Computed values

Calculations on monoclinic β-Ga$_2$O$_3$ (C2/m) with 4.17% of the Ga atoms replaced by Ce (1.6×10²¹ cm⁻³) (periodic supercell, dopant charge state q = 0, site next to 6 O, undoped r2SCAN cell parameters, site point group m, SOC not included) with TASK on r2SCAN geometries (remark: the same calculation in HSE06 missed its lab check; dopant states pin the Fermi level, so the carrier count is an estimate) yield a Burstein–Moss shift of the undoped host at the same electron concentration in the rigid-band approximation of 0.338 eV, an optical effective mass of the undoped host in the rigid-band approximation at the same electron concentration of 0.341 m₀ and a rigid-band unscreened plasma energy of the pristine host at equal electron density of 0.801 eV.
With transition-state theory on rev-vdW-DF2//r2SCAN+rVV10 (no better than guessing on published processes), we obtain for the initial uptake of MoCl5 after the inhibitor pyridine (100 Pa; a layer with a one-molecule gap in each cell wherever it stays) on clean Mo(110) vs. amorphous HfO$_2$ with 6.7 OH/nm² (partial pressure of the precursor: 10 Pa) (remark: this method missed its lab check on sticking probabilities; first steps on ideal surfaces, not a film's selectivity; one patch of a glass that a learned potential made; this approach missed its lab check on selectivity; uptake on HfO2 may be too high; uptake on Mo(110) may be too high) a log10 of the ratio of the uptake rate on Mo(110) to that on HfO$_2$ at 250 °C of 0.0 and a log10 of the ratio of the uptake rate on Mo(110) to that on HfO$_2$ at 400 °C of -0.2.